Computed values

We ran HSE06 hybrid DFT on Sb in place of Si at the interface of TiSi(001) on Si(111) (1.95×10¹⁴ per cm²) (remark: the Fermi level reaches a band edge; an idealized interface; the same calculation in r2SCAN failed its lab check) and found that its electron barrier is 0.03 eV and its hole barrier is 1.12 eV.